Computed values

compound & system & method & remark & mean Bader charge of the interlayer's B atoms [e] & d_min(B-Mo) [Å] \\
\hline
Mo/Mo via interface, bcc (110) on both sides, with 3.6 B atoms/nm² at the interface & listed from the bottom up, close-packed rows parallel & r2SCAN meta-GGA & an idealized interface & -0.74 & 2.21 \\